Simulation summary

[transition-state theory on rev-vdW-DF2//r²SCAN+rVV10] methylated amorphous SiO2 with 2.8 Si-CH3/nm² and 1.4 OH/nm² (model of SiOCH), reaction C4H12NSi* + NH3 → C4H14N2Si + H* at a full inhibitor layer of bis(dimethylamino)dimethylsilane (bound by SiMe2(NMe2)2 + H* → SiC4H12N* + C2H7N; 0.7 per nm²), 1.45 nm² supercell, gas pressure 10 Pa (remark: r2SCAN+rVV10 missed its lab check on layers' densities and losses; one patch of a glass that a learned potential made; the slab may have a lower form): Arrhenius activation energy referenced to the adsorbed state at 250 °C = 1.40 eV, lg(k/s⁻¹) for the reaction starting from the adsorbed state, 250 °C = -3.9, decadic logarithm of the reverse reaction rate constant, k in s⁻¹, at 250 °C = 3.2, −kB d ln k_des/d(1/T) of the gaseous product at 250 °C = 0.78 eV, log10 of the desorption rate constant of the gaseous product in s⁻¹ at 250 °C = 11.1, log10 of the reaction probability at 250 °C = -15.8